Relaxed structures from a DFT study of interstitial Cu at the Ga core of the Lomer edge dislocation in GaAs (F-43m)

They can include metastable forms and reference structures, such as a clean host or a free molecule. Learned potentials proposed many of the starting structures, and made any amorphous part.

The defect in the dipole's cell (As280CuGa280, charge +2, net moment 0.8 μB), relaxed in r2SCAN:
561
Lattice="19.9079 -20.1493 -2.0116 19.9108 20.1493 1.9971 0 0 16.0337" pbc="T T T"
Ga 11.847 -1.142 -0.061
Ga 19.934 -18.004 -0.009
As 22.03 -16.562 -0.011
As 18.065 -16.506 -0.01
Ga 24.433 -12.278 -0.007
Ga 20.44 -12.242 -0.009
Ga 16.549 -12.132 -0.01
Ga 12.637 -11.97 -0.01
As 26.522 -10.898 -0.009
As 22.455 -10.809 -0.009
As 10.622 -10.662 -0.009
As 14.642 -10.666 -0.011
As 18.533 -10.743 -0.009
Ga 8.628 -6.67 -0.009
Ga 12.601 -6.664 -0.013
Ga 16.504 -6.548 -0.011
Ga 20.382 -6.474 -0.009
Ga 24.392 -6.475 -0.009
Ga 28.476 -6.388 -0.008
Ga 32.579 -6.39 -0.007
As 10.615 -5.353 -0.01
As 6.719 -5.223 -0.008
As 14.504 -5.205 -0.011
As 18.369 -5.032 -0.008
As 22.333 -5.03 -0.008
As 26.368 -4.981 -0.009
As 34.685 -4.984 -0.01
As 30.527 -4.863 -0.009
Ga 9.341 -1.232 -0.045
Ga 5.388 -0.935 -0.015
Ga 1.491 -0.758 -0.002
Ga 15.73 -0.828 0.004
Ga 19.726 -0.747 -0.005
Ga 23.754 -0.702 -0.008
Ga 37.298 -0.705 -0.014
Ga 27.835 -0.624 -0.01
Ga 33.222 -0.624 -0.012
As 7.595 0.515 0.07
As 19.54 -19.403 1.995
Ga 18.288 -15.09 1.994
Ga 22.252 -15.137 1.995
As 20.325 -13.666 1.993
As 24.34 -13.733 1.996
As 16.477 -13.509 1.994
Ga 22.462 -9.365 1.995
Ga 26.51 -9.404 1.996
Ga 10.62 -9.322 1.994
Ga 14.633 -9.321 1.992
Ga 18.535 -9.349 1.994
As 8.611 -8.006 1.996
As 12.629 -8.002 1.993
As 16.581 -7.918 1.993
As 20.479 -7.895 1.995
As 24.475 -7.936 1.995
As 28.518 -7.886 1.997
Ga 10.617 -4.008 1.981
Ga 6.848 -3.842 1.977
Ga 14.369 -3.823 1.975
Ga 18.179 -3.626 1.999
Ga 22.151 -3.601 1.997
Ga 26.237 -3.527 1.996
Ga 34.817 -3.529 1.994
Ga 30.528 -3.37 1.996
As 8.804 -2.473 1.988
As 12.415 -2.455 1.959
As 5.08 -2.244 2.027
As 16.131 -2.212 2.007
As 20.069 -2.15 1.999
As 24.077 -2.121 1.997
As 36.975 -2.123 1.991
As 28.235 -2.027 1.995
As 32.821 -2.027 1.993
Ga 13.091 1.905 2.015
Ga 8.174 1.96 2.041
Ga 4.032 2.096 2.008
Ga 17.207 2.093 2.003
Ga 21.214 2.143 1.998
Ga 25.146 2.205 1.996
Ga 35.917 2.208 1.988
Ga 28.801 2.685 1.991
Ga 32.263 2.686 1.99
As 10.638 3.091 2.022
As 6.218 3.478 2.012
As 15.023 3.466 2.011
As 19.121 3.583 2.003
As 23.087 3.639 1.998
As 26.78 3.939 1.992
As 34.283 3.941 1.989
As 30.531 4.284 1.99
Ga 8.613 7.701 2.002
Ga 12.652 7.724 2.022
Ga 16.722 7.864 2.01
Ga 20.71 7.899 2.001
Ga 24.603 8.013 1.994
Ga 28.517 8.178 1.99
As 10.624 9.229 2.007
As 14.643 9.263 2.012
As 18.696 9.334 2.004
As 22.617 9.399 1.996
As 26.511 9.48 1.991
Ga 24.631 13.584 1.993
Ga 16.752 13.67 2.002
Ga 20.753 13.66 1.997
As 18.808 15.113 1.998
As 22.764 15.097 1.995
Ga 19.939 -18.002 3.999
As 22.033 -16.561 3.997
As 18.067 -16.506 3.998
Ga 24.43 -12.281 4
Ga 20.439 -12.242 3.998
Ga 16.548 -12.132 3.998
Ga 12.636 -11.969 3.998
As 26.515 -10.893 4.003
As 22.454 -10.809 3.999
As 10.622 -10.661 3.999
As 14.641 -10.665 3.997
As 18.532 -10.742 3.998
Ga 8.634 -6.658 3.995
Ga 12.6 -6.655 3.992
Ga 16.496 -6.541 3.99
Ga 20.381 -6.475 4
Ga 24.393 -6.477 4.001
Ga 28.476 -6.389 4.002
Ga 32.579 -6.39 4.003
As 10.619 -5.336 3.989
As 6.734 -5.202 3.987
As 14.499 -5.192 3.983
As 18.368 -5.033 4.002
As 22.334 -5.031 4.001
As 26.368 -4.982 4.001
As 34.686 -4.984 3.999
As 30.528 -4.864 4.001
Ga 9.406 -1.202 4.01
Ga 11.838 -1.218 3.998
Ga 5.532 -0.812 4.007
Ga 15.7 -0.82 4.009
Ga 1.518 -0.748 4.006
Ga 19.715 -0.745 4.003
Ga 23.748 -0.702 4
Ga 37.309 -0.702 3.994
Ga 27.834 -0.623 3.999
Ga 33.226 -0.623 3.996
As 7.737 0.539 4.01
As 13.507 0.529 4.019
As 3.657 0.697 4.008
As 17.579 0.693 4.008
As 21.607 0.744 4.003
As 25.639 0.818 4
As 35.422 0.82 3.993
As 29.289 1.347 3.995
As 31.774 1.349 3.994
Ga 10.622 4.629 4.032
Ga 6.398 4.923 4.018
Ga 14.841 4.908 4.016
Ga 18.895 5.005 4.007
Ga 22.862 5.054 4.002
Ga 26.689 5.311 3.996
Ga 34.375 5.313 3.993
Ga 30.533 5.583 3.994
As 8.586 6.204 4.014
As 12.659 6.203 4.017
As 16.805 6.406 4.011
As 20.825 6.475 4.005
As 24.675 6.637 3.998
As 28.524 6.846 3.994
As 32.54 6.847 3.992
Ga 10.62 10.736 4.012
Ga 14.643 10.75 4.015
Ga 18.684 10.776 4.008
Ga 22.609 10.79 4.001
Ga 26.515 10.823 3.995
As 16.676 12.213 4.009
As 20.665 12.243 4.004
As 24.563 12.22 3.997
As 12.63 12.262 4.01
Ga 18.988 16.543 4.003
Ga 22.94 16.497 4.004
As 21.069 17.993 4.002
As 19.539 -19.404 6.002
Ga 18.287 -15.09 6.001
Ga 22.249 -15.135 6
As 20.322 -13.665 6.001
As 24.34 -13.735 6.003
As 16.476 -13.508 6.002
Ga 22.46 -9.364 6.002
Ga 26.51 -9.406 6.009
Ga 10.621 -9.317 6
Ga 14.631 -9.317 5.999
Ga 18.531 -9.345 6
As 8.614 -7.999 6
As 12.628 -7.995 5.998
As 16.577 -7.911 5.997
As 20.477 -7.895 6.003
As 24.475 -7.937 6.006
As 28.518 -7.888 6.008
Ga 10.608 -4.015 6
Ga 6.839 -3.853 6
Ga 14.388 -3.851 6
Ga 18.176 -3.624 6.006
Ga 22.15 -3.6 6.004
Ga 26.236 -3.526 6.004
Ga 34.82 -3.527 6.002
Ga 30.529 -3.369 6.004
As 8.785 -2.498 5.997
As 12.44 -2.501 6.001
As 5.107 -2.215 6
As 16.125 -2.212 6.011
As 20.066 -2.149 6.007
As 24.075 -2.12 6.005
As 36.98 -2.121 5.998
As 28.234 -2.026 6.003
As 32.823 -2.026 6
Ga 8.179 1.923 6.015
Ga 13.059 1.912 6.021
Ga 4.041 2.104 6.011
Ga 17.193 2.095 6.011
Ga 21.207 2.144 6.006
Ga 25.143 2.206 6.004
Ga 35.919 2.208 5.996
Ga 28.8 2.685 5.999
Ga 32.263 2.686 5.998
As 10.62 3.096 6.029
As 6.232 3.469 6.011
As 15.006 3.461 6.017
As 19.112 3.581 6.011
As 23.082 3.639 6.006
As 26.779 3.939 6
As 34.283 3.94 5.997
As 30.531 4.284 5.998
Ga 8.604 7.712 6.018
Ga 12.635 7.707 6.023
Ga 16.713 7.858 6.014
Ga 20.706 7.898 6.008
Ga 24.602 8.013 6.002
Ga 28.517 8.179 5.998
As 10.62 9.23 6.017
As 14.631 9.252 6.016
As 18.69 9.328 6.01
As 22.614 9.397 6.004
As 26.511 9.48 6
Ga 24.647 13.598 5.993
Ga 16.755 13.671 6.013
Ga 20.758 13.663 6.008
As 18.812 15.114 6.008
As 22.771 15.1 6.009
Ga 19.931 -18.004 8.006
As 22.024 -16.561 8.003
As 18.062 -16.505 8.005
Ga 24.428 -12.277 8.003
Ga 20.436 -12.239 8.004
Ga 16.546 -12.13 8.005
Ga 12.636 -11.967 8.005
As 26.52 -10.901 8.015
As 22.452 -10.807 8.005
As 10.622 -10.659 8.005
As 14.64 -10.662 8.004
As 18.529 -10.739 8.005
Ga 8.631 -6.662 8.006
Ga 12.6 -6.659 8.005
Ga 16.503 -6.55 8.007
Ga 20.382 -6.475 8.008
Ga 24.392 -6.475 8.009
Ga 28.476 -6.388 8.01
Ga 32.579 -6.39 8.009
As 10.618 -5.344 8.008
As 6.725 -5.215 8.003
As 14.507 -5.206 8.01
As 18.369 -5.033 8.009
As 22.333 -5.03 8.009
As 26.368 -4.981 8.008
As 34.686 -4.984 8.006
As 30.528 -4.864 8.008
Ga 9.394 -1.225 8.006
Ga 11.829 -1.228 8.007
Ga 5.529 -0.821 8
Ga 15.695 -0.822 8.013
Ga 1.517 -0.747 8.012
Ga 19.712 -0.745 8.01
Ga 23.747 -0.701 8.008
Ga 37.308 -0.702 8.001
Ga 27.833 -0.623 8.007
Ga 33.226 -0.623 8.004
As 7.732 0.526 8.004
As 13.498 0.522 8.018
As 3.656 0.693 8.009
As 17.575 0.692 8.014
As 21.605 0.744 8.01
As 25.638 0.818 8.008
As 35.421 0.82 8
As 29.288 1.348 8.004
As 31.773 1.349 8.003
Ga 10.616 4.624 8.034
Ga 6.395 4.917 8.011
Ga 14.839 4.904 8.021
Ga 18.893 5.005 8.014
Ga 22.861 5.054 8.009
Ga 26.688 5.311 8.004
Ga 34.374 5.313 8
Ga 30.532 5.583 8.002
As 8.582 6.2 8.022
As 12.654 6.196 8.028
As 16.802 6.404 8.018
As 20.823 6.474 8.012
As 24.674 6.636 8.006
As 28.524 6.846 8.002
As 32.539 6.847 8
Ga 10.62 10.732 8.023
Ga 14.638 10.741 8.021
Ga 18.683 10.774 8.012
Ga 22.614 10.795 8.004
Ga 26.519 10.828 8.001
As 16.672 12.208 8.016
As 20.664 12.24 8.008
As 24.569 12.228 7.998
As 12.629 12.26 8.019
Ga 18.995 16.547 8.01
Ga 22.963 16.522 8.004
As 21.077 17.998 8.006
As 19.522 -19.406 10.008
Ga 18.283 -15.09 10.009
Ga 22.241 -15.136 10.004
As 20.318 -13.662 10.008
As 24.332 -13.728 10.006
As 16.473 -13.506 10.01
Ga 22.462 -9.366 10.012
Ga 26.509 -9.404 10.015
Ga 10.621 -9.32 10.01
Ga 14.633 -9.32 10.009
Ga 18.534 -9.349 10.012
As 8.612 -8.005 10.009
As 12.629 -8 10.01
As 16.581 -7.917 10.013
As 20.479 -7.896 10.012
As 24.475 -7.936 10.013
As 28.518 -7.887 10.015
Ga 10.607 -4.015 10.013
Ga 6.835 -3.857 10.009
Ga 14.383 -3.844 10.015
Ga 18.176 -3.624 10.012
Ga 22.149 -3.6 10.012
Ga 26.236 -3.526 10.012
Ga 34.817 -3.528 10.009
Ga 30.528 -3.369 10.011
As 8.782 -2.499 10.012
As 12.432 -2.491 10.023
As 5.079 -2.244 9.979
As 16.126 -2.211 10.016
As 20.067 -2.149 10.014
As 24.075 -2.12 10.012
As 36.974 -2.122 10.005
As 28.234 -2.026 10.011
As 32.82 -2.026 10.008
Ga 8.15 1.921 9.996
Ga 13.079 1.894 10.027
Ga 4.023 2.095 10.012
Ga 17.2 2.093 10.018
Ga 21.21 2.143 10.014
Ga 25.144 2.206 10.012
Ga 35.915 2.208 10.004
Ga 28.799 2.685 10.007
Ga 32.262 2.686 10.007
As 10.615 3.063 10.028
As 6.213 3.467 10.011
As 15.012 3.459 10.023
As 19.116 3.581 10.018
As 23.084 3.639 10.014
As 26.779 3.939 10.008
As 34.281 3.941 10.005
As 30.53 4.285 10.006
Ga 8.61 7.693 10.034
Ga 12.635 7.695 10.036
Ga 16.717 7.861 10.018
Ga 20.71 7.9 10.013
Ga 24.603 8.014 10.008
Ga 28.518 8.181 10.005
As 10.621 9.222 10.03
As 14.63 9.247 10.027
As 18.693 9.331 10.016
As 22.617 9.4 10.008
As 26.512 9.482 10.005
Ga 24.639 13.59 10.006
Ga 16.754 13.67 10.017
Ga 20.757 13.663 10.008
As 18.811 15.114 10.012
As 22.77 15.1 9.999
As 7.638 0.458 11.943
Ga 19.904 -18.008 12.013
As 21.979 -16.552 12.013
As 18.047 -16.503 12.014
Ga 24.434 -12.28 12.016
Ga 20.44 -12.243 12.015
Ga 16.548 -12.132 12.015
Ga 12.637 -11.969 12.015
As 26.521 -10.898 12.019
As 22.456 -10.811 12.016
As 10.622 -10.661 12.015
As 14.642 -10.665 12.014
As 18.533 -10.743 12.016
Ga 8.629 -6.669 12.014
Ga 12.601 -6.662 12.014
Ga 16.501 -6.548 12.017
Ga 20.381 -6.475 12.016
Ga 24.391 -6.475 12.017
Ga 28.476 -6.388 12.018
Ga 32.579 -6.39 12.017
As 10.615 -5.35 12.016
As 6.72 -5.224 12.009
As 14.503 -5.202 12.022
As 18.368 -5.033 12.017
As 22.333 -5.03 12.017
As 26.368 -4.981 12.016
As 34.685 -4.984 12.014
As 30.527 -4.863 12.016
Ga 9.386 -1.219 12.021
Ga 11.83 -1.197 12.021
Ga 5.455 -0.87 11.975
Ga 1.493 -0.756 12.017
Ga 15.705 -0.821 12.018
Ga 19.719 -0.746 12.017
Ga 23.751 -0.702 12.016
Ga 37.298 -0.705 12.009
Ga 27.834 -0.623 12.015
Ga 33.222 -0.624 12.012
As 13.527 0.529 12.038
As 3.622 0.685 12.01
As 17.589 0.689 12.021
As 21.612 0.743 12.018
As 25.641 0.818 12.016
As 35.414 0.82 12.008
As 29.287 1.348 12.012
As 31.771 1.349 12.011
Ga 10.639 4.564 12.036
Ga 6.385 4.928 11.993
Ga 14.861 4.906 12.024
Ga 18.904 5.006 12.021
Ga 22.866 5.055 12.017
Ga 26.69 5.312 12.012
Ga 34.373 5.314 12.008
Ga 30.532 5.584 12.01
As 8.595 6.169 12.047
As 12.66 6.177 12.046
As 16.816 6.411 12.022
As 20.83 6.479 12.018
As 24.678 6.639 12.013
As 28.525 6.848 12.009
As 32.539 6.849 12.007
Ga 10.621 10.734 12.029
Ga 14.641 10.744 12.026
Ga 18.683 10.774 12.019
Ga 22.609 10.79 12.014
Ga 26.516 10.824 12.01
As 16.674 12.21 12.022
As 20.664 12.241 12.013
As 24.563 12.22 12.009
As 12.63 12.261 12.026
Ga 18.988 16.543 12.016
Ga 22.942 16.502 12.001
As 21.067 17.992 12.01
As 19.523 -19.405 14.021
Ga 18.286 -15.09 14.019
Ga 22.248 -15.137 14.022
As 20.323 -13.664 14.02
As 24.343 -13.732 14.022
As 16.476 -13.508 14.02
Ga 18.536 -9.35 14.02
Ga 22.462 -9.366 14.02
Ga 26.51 -9.403 14.022
Ga 10.619 -9.322 14.019
Ga 14.634 -9.322 14.018
As 8.61 -8.007 14.02
As 12.629 -8.004 14.018
As 16.582 -7.918 14.02
As 20.479 -7.896 14.02
As 24.475 -7.936 14.021
As 28.518 -7.887 14.022
Ga 10.604 -4.025 14.021
Ga 6.821 -3.879 14.017
Ga 14.382 -3.838 14.025
Ga 18.176 -3.624 14.021
Ga 22.15 -3.6 14.021
Ga 26.236 -3.526 14.02
Ga 34.815 -3.529 14.018
Ga 30.527 -3.369 14.02
As 8.768 -2.517 14.005
As 12.418 -2.491 14.016
As 5.069 -2.26 13.986
As 16.128 -2.209 14.025
As 20.068 -2.15 14.023
As 24.076 -2.12 14.021
As 36.971 -2.123 14.014
As 28.234 -2.026 14.02
As 32.819 -2.027 14.017
Ga 7.671 1.749 13.981
Ga 13.218 1.946 14.04
Ga 3.945 2.087 14.016
Ga 17.254 2.095 14.026
Ga 21.231 2.143 14.023
Ga 25.152 2.205 14.02
Ga 35.905 2.207 14.013
Ga 28.801 2.685 14.016
Ga 32.259 2.686 14.015
As 6.079 3.532 14.023
As 15.118 3.487 14.034
As 19.154 3.588 14.027
As 23.098 3.641 14.022
As 26.783 3.941 14.017
As 34.276 3.943 14.013
As 30.53 4.286 14.014
Ga 8.61 7.7 14.037
Ga 12.643 7.708 14.036
Ga 16.719 7.86 14.028
Ga 20.71 7.898 14.023
Ga 24.603 8.013 14.018
Ga 28.517 8.179 14.014
As 10.623 9.225 14.033
As 14.637 9.254 14.03
As 18.694 9.331 14.025
As 22.616 9.399 14.019
As 26.511 9.481 14.015
Ga 24.633 13.584 14.014
Ga 16.752 13.67 14.025
Ga 20.752 13.658 14.017
As 18.808 15.113 14.021
As 22.763 15.094 14.007
As 10.894 3.051 14.123
Cu 9.802 1.154 15.057
As 13.571 0.543 16.037
As 3.626 0.695 16.033
As 17.601 0.693 16.033
As 21.617 0.744 16.028
As 25.643 0.818 16.026
As 35.415 0.82 16.018
As 29.289 1.348 16.021
As 31.772 1.349 16.02
Ga 14.873 4.913 16.044
Ga 18.909 5.006 16.032
Ga 22.868 5.054 16.026
Ga 26.691 5.311 16.021
Ga 34.375 5.313 16.018
Ga 30.533 5.584 16.019
As 8.614 6.178 16.03
As 16.825 6.415 16.039
As 20.833 6.479 16.03
As 24.679 6.638 16.023
As 28.526 6.847 16.019
As 32.54 6.848 16.017
Ga 10.622 10.735 16.036
Ga 14.641 10.746 16.035
Ga 18.683 10.774 16.03
Ga 22.608 10.789 16.024
Ga 26.514 10.823 16.02
As 16.674 12.211 16.031
As 20.663 12.242 16.025
As 24.562 12.22 16.021
As 12.631 12.262 16.033
Ga 18.983 16.541 16.026
Ga 22.928 16.489 16.015
As 21.062 17.99 16.022
Ga 10.705 4.632 16.073
Ga 6.404 4.927 16.058
As 12.697 6.223 16.055
